r2SCAN run on C₅H₉N₂O₈Tb (space group C222₁, #20) finished: refractive index for light polarized along the a axis = 1.574, index of refraction for b-polarized light = 1.612, refractive index nc (E ∥ c) = 1.537
r2SCAN+U run on Sr4V3O10 (space group Immm) (remark: In frozen waves, with the same functional and other k-points, the mode nearest to the one at 581 cm⁻¹ lies at 606, so that frequency is doubtful) finished: axial strain εa (%) at a volume strain of 1% = 0.32, relative change in lattice constant b (%) for a volume expansion of 1% = 0.35, axial strain εc (%) at a volume strain of 1% = 0.34
r2SCAN+SOC run on Sr₃Se₂S (space group P3̄m1, #164), mobile holes (h⁺) finished: Seebeck coefficient (1e+18 cm⁻³ doping, 900 K) = 666 uV/K, Seebeck coefficient (1e+19 cm⁻³ doping, 900 K) = 468 uV/K, Seebeck coefficient (1e+20 cm⁻³ doping, 900 K) = 276 uV/K, Seebeck coefficient (1e+21 cm⁻³ doping, 900 K) = 118 uV/K
HSE06+SOC run on AgIn₃Sb₂Te₂ (space group P4̄m2, #115), mobile holes (h⁺) finished: Seebeck coefficient (1e+18 cm⁻³ doping, 600 K) = 159 uV/K, Seebeck coefficient (1e+19 cm⁻³ doping, 600 K) = 314 uV/K, Seebeck coefficient (1e+20 cm⁻³ doping, 600 K) = 148 uV/K, Seebeck coefficient (1e+21 cm⁻³ doping, 600 K) = 46 uV/K